formula	space group	case	functional	surface energy γ [J/m2]
MoCr8	I4/mmm	(101) surface, 10.8 Å thick	r2SCAN	3.65